{"compound": "Rh3Ga", "space_group": "Pmmn", "system": "(100) surface, 8.7 Å film", "method": "DFT (LDA)", "remark": "doubtful: it includes the strain energy of another functional's geometry", "surface energy [J/m²]": 2.01}
{"compound": "Sr3In2Sn2", "space_group": "No. 71", "system": "Ge_{Sn} center, 1 in 10", "method": "DFT (r2SCAN)", "lattice constant a [Å]": 4.596, "lattice constant b [Å]": 5.000, "lattice constant c [Å]": 20.61, "mean distance from the doped site to its 2 nearest neighbours [Å]": 2.729, "change in volume per atom [%]": -1.020}
{"compound": "SrCuSn2", "system": "(001)-oriented slab, about 9 Å thick, with Al for the outermost Sn", "method": "DFT-PBEsol", "density of states within about 0.2 eV of the Fermi level [states/eV per atom]": 0.487}
{"compound": "Al2B4N5As", "space_group": "No. 8", "system": "V_{Al}^{×} center (site 1 of 2), 24-atom cell, from the pure elements", "method": "vdW-DF", "remark": "doubtful: it includes the strain energy of another functional's geometry", "formation energy [eV]": 3.63}